EI fragmentation HfCl2(NH2) + e⁻ → [NH2]⁺ + HfCl2 + 2e⁻ (gas phase); B2GP-PLYP-D3(BJ)//ωB97X-D3(BJ) (remark: not checked against measurements; spin-contaminated); thermochemical threshold energy at 0 K 15.65 eV
substrate-free ultrathin film of anatase-type TiO2 (parent space group I41/amd, (110) orientation, 13 cation layers), no adsorbates; r2SCAN+rVV10 (remark: this method missed its lab check); change from the bulk in the spacing between cation layers 1 and 2 (counted from the surface, mean of both faces) -41.6 %; change from the bulk in the spacing between cation layers 2 and 3 (counted from the surface, mean of both faces) 24.1 %; change from the bulk in the spacing between cation layers 3 and 4 (counted from the surface, mean of both faces) -14.1 %; change from the bulk in the spacing between cation layers 4 and 5 (counted from the surface, mean of both faces) 8.6 %; change from the bulk in the spacing between cation layers 5 and 6 (counted from the surface, mean of both faces) -4.5 %; change from the bulk in the spacing between cation layers 6 and 7 (counted from the surface, mean of both faces) 1.4 %
SiFI2(ads) → SiFI(ads) + I(ads) on Si-terminated CoSi2(111); optB88-vdW//rev-vdW-DF2 (remark: not checked against measurements); reaction energy (each species adsorbed separately) -0.29 eV
amorphous mixed oxide of indium, gallium and zinc in the atomic proportions 1:2:1, In atom (bonded to 6 O; to 5 O without the defect; 2.58 Å from the defect) at interstitial H (charge +1; as a hydroxyl; nearest metals Zn at 2.4 Å, In at 2.6 Å, In at 2.6 Å, Ga at 2.9 Å and Ga at 3.0 Å); LAK on r2SCAN geometries (remark: such values missed their lab check, which had only other elements; a learned potential made the glass); quadrupole coupling C_Q of ¹¹⁵In -189 MHz
gaseous Ti(NH2)2, name: diamidotitanium; B2GP-PLYP-D3(BJ)//ωB97X-D3(BJ) (remark: the singlet is spin-contaminated, so the true gap is probably about twice this); electronic energy of the singlet relative to the triplet 0.39 eV
gas-phase dissociative ionization e⁻ + Rh(OMe)2 → Rh(OMe)⁺ (rearranged) + OCH3 + 2 e⁻; B2GP-PLYP-D3(BJ)//ωB97X-D3(BJ) (remark: not checked against measurements); thermochemical threshold energy at 0 K 10.08 eV
W (110), bare, reaction Ru(EtCp)2 → C14H17Ru* + H* (by C-H scission; Ru(EtCp)2 = bis(ethylcyclopentadienyl)ruthenium) at a full inhibitor layer of ethanol (bound by EtOH → C2H5O* + ½ H2; 6.7 per nm²), less one molecule per cell,, 1.48 nm² supercell; rev-vdW-DF2//r2SCAN+rVV10 (remark: not checked against measurements; the reference layer relaxed to a lower form); transition-state energy (relative to the separated reactants) 1.12 eV; activation barrier (from the adsorbed state) 1.62 eV; shift of the transition-state energy by the inhibitor (inhibited less uninhibited surface, each at its best site) 4.57 eV; reaction energy (from the separated reactants to the adsorbed products) 0.49 eV
gaseous Cu(acac)(SMe2), name: (acetylacetonato)(dimethyl sulfide)copper; ωB97X-D3(BJ); Hirshfeld charge on the Cu atom 0.30 e; Hirshfeld charge on the acetylacetonato ligand -0.48 e; Hirshfeld charge on the dimethyl sulfide ligand 0.18 e
C14 Laves phase MgZn2, r2SCAN-optimized geometry; r2SCAN + Boltzmann transport with a constant mean free path (remark: this method missed its lab check; the bands' parts of the mean Hall coefficient nearly cancel, so unequal scattering could change even its sign); apparent carrier density from the size of the mean Hall coefficient at 295 K 1.69 ×10²² cm⁻³; Hall mobility at 295 K per nm of mean free path 2.30 cm²/(V s)
gas-phase insertion reaction of SiH2 with Ti(CH3)Cl3 giving Ti(SiH2Cl)(CH3)Cl2; transition-state theory with Eckart tunneling on ωB97M-V//ωB97X-D3(BJ) (remark: this method missed its lab check on rates; in ωB97M-V at 300 °C it's limited by collisions, so only an upper bound; overstated, as the saddle lies below the reactants; may be far slower at low pressure); log10 of the reaction probability per collision (100 °C, high-pressure limit) 0.0; log10 of the reaction probability per collision (200 °C, high-pressure limit) 0.0; log10 of the reaction probability per collision (300 °C, high-pressure limit) 0.0; log10 of the reaction probability per collision (400 °C, high-pressure limit) 0.0
adsorbed F on the H-saturated Si(110) surface, one H per surface Si atom, areal density of adsorbates: 0.80 nm⁻²; RPBE-D3//r2SCAN+rVV10 (remark: not checked against measurements; a bond of the surface opens); adsorption energy (negative if bound) -3.33 eV; adsorption energy (against half a free F2 molecule) -2.35 eV
borophosphosilicate glass (Si28B6P4O75, B:P:Si = 3:2:14), reaction B-O + HCl → B-Cl + H-O of one molecule with one B-O bond, attack on B in one BO3 unit, breaking a representative 1.36 Å bond to the O that bridges 1 B and 1 Si at 137°; rev-vdW-DF2 on r2SCAN+rVV10 geometries (remark: the same calculation in r2SCAN+rVV10 missed its lab check on reaction energies; the glass is a bond-switching model; the attacked bond doesn't fully break); reaction energy (from the free gas and the empty glass, negative if favourable) 0.50 eV
a-SiO2 slab with 4.1 surface OH per nm², reaction O-H* + HfCp(NMe2)3 → O-Hf(C5H5)(NMe2)2* + HNMe2 (HfCp(NMe2)3 = (cyclopentadienyl)tris(dimethylamido)hafnium) at a full inhibitor layer of (dimethylamino)trimethylsilane (bound by SiMe3(NMe2) + H* → SiC3H9* + C2H7N; 2.8 per nm²), 1.45 nm² periodic slab, gas held at 10 Pa; transition-state theory on HSE06-D3(BJ)//r2SCAN+rVV10 (remark: not checked against measurements; a spectator ligand has slipped on or left its metal; from a constrained structure, not a true saddle; one patch of a glass that a learned potential made; the slab has a lower form; with estimated vibrations); log10 of the net rate per site in s⁻¹, ignoring competing reactions (150 °C) -26.8; log10 of the net rate per site in s⁻¹, ignoring competing reactions (250 °C) -22.6; log10 of the net rate per site in s⁻¹, ignoring competing reactions (350 °C) -19.8
Mg + Hg system (two neutral atoms in free space), lowest-energy state found, zero impact parameter, as a function of c.m. collision energy; scalar-relativistic Hartree-Fock (remark: not checked against measurements); distance of closest approach (at 1 eV) 2.500 Å; distance of closest approach (at 3 eV) 2.084 Å; distance of closest approach (at 10 eV) 1.674 Å; distance of closest approach (at 30 eV) 1.354 Å; distance of closest approach (at 100 eV) 1.055 Å; distance of closest approach (at 300 eV) 0.800 Å
InFBr2 → InBr2 + F (gas phase); ωB97M-V//ωB97X-D3(BJ) (remark: not checked against measurements); bond dissociation energy at 0 K 4.47 eV
aqueous cleavage of the Sn-O bond of Sn(OH)3-OIn(OH)2(H2O) (a cluster model of an oxide of In, Ga, Zn or Sn, such as IGZO or ITO) by H3PO4, 3 additional explicit water molecules, 1 M etchant, pathway in which the metal first binds the incoming group; LC-ωPBE-D3(BJ)/SMD//B3LYP-D4 (remark: this method missed its lab check; includes the metal's uptake of water; the metal may hold too few waters; forms with a further bridge, which can be much lower, were left out); Gibbs energy of the reactant complex relative to the separated reactants (25 °C) -109.2 kJ/mol; Gibbs energy of the first transition state relative to the separated reactants (Sn-O forms, 25 °C) -73.4 kJ/mol; Gibbs energy of the first intermediate relative to the separated reactants (with the bond whole and a new group other than water on the metal, 25 °C) -122.2 kJ/mol; Gibbs energy of the second transition state relative to the separated reactants (Sn-O forms, 25 °C) -103.9 kJ/mol; Gibbs energy of the second intermediate relative to the separated reactants (with the bond whole and a new group other than water on the metal, 25 °C) -131.1 kJ/mol; Gibbs energy of the third transition state relative to the separated reactants (Sn-O breaks, 25 °C) -60.0 kJ/mol